First-principles data

Within HSE06 (relaxed in HSE06) + transition-state theory with r2SCAN prefactors, H interstitial defect in a-In-Ga-Sn-Zn-O (In:Ga:Sn:Zn = 2:1:1:2 at.) (mean over sites) (remark: a learned potential made the glass; not checked against measurements; only 9 of 18 sites gave a value; in r2SCAN it would probably ionise first at some sites; a larger cell would probably lower r2SCAN's barrier at most sites) is found to have a log10 of the hop rate (s⁻¹) for the lowest-barrier jump of metal-bound H to form a hydroxyl, charge state -1, 100 °C of -1.2, a log10 of the hop rate (s⁻¹) for the lowest-barrier jump of metal-bound H to form a hydroxyl, charge state -1, 250 °C of 2.9 and a log10 of the hop rate (s⁻¹) for the lowest-barrier jump of metal-bound H to form a hydroxyl, charge state -1, 400 °C of 5.3.

Within HISS + transition-state theory with r2SCAN prefactors, O interstitial in 1:1:2 (In:Ga:Zn) amorphous In-Ga-Zn oxide (mean over sites) (remark: a learned potential made the glass; not checked against measurements; it may sooner change its charge at some sites; a lower hop is often missed) is found to have a log10 of the lowest-barrier hop rate per second, charge -2, spare oxide ion moving on, at 100 °C of 0.2, a log10 of the lowest-barrier hop rate per second, charge -2, spare oxide ion moving on, at 250 °C of 4.0 and a log10 of the lowest-barrier hop rate per second, charge -2, spare oxide ion moving on, at 400 °C of 6.1.

O at an interstitial site in a-InGaZnO4 (mean over sites) was studied in HSE06 + transition-state theory with r2SCAN prefactors (remark: a learned potential made the glass; not checked against measurements; it may sooner change its charge at most sites; a lower hop is often missed), where its lg of the lowest-barrier O-O bond exchange rate to another O pair in s⁻¹, charge 0, at 100 °C equals -4.7, its lg of the lowest-barrier O-O bond exchange rate to another O pair in s⁻¹, charge 0, at 250 °C equals 0.4 and its lg of the lowest-barrier O-O bond exchange rate to another O pair in s⁻¹, charge 0, at 400 °C equals 3.2.

Within DD-PBE0 + transition-state theory with r2SCAN prefactors, an O vacancy holding two H in amorphous Ga-Zn oxide (Ga:Zn = 1:5) (mean over sites) (remark: a learned potential made the glass; not checked against measurements) is found to have a lg(k/s⁻¹) for the lowest-barrier H jump from metal to metal at 100 °C in charge state 0 of 2.9, a lg(k/s⁻¹) for the lowest-barrier H jump from metal to metal at 250 °C in charge state 0 of 5.9 and a lg(k/s⁻¹) for the lowest-barrier H jump from metal to metal at 400 °C in charge state 0 of 7.5.